Simulation summary

We ran HSE06 hybrid DFT on Sr2ZrTiO6 in I4/m and found that its calculated bandgap is 4.20 eV.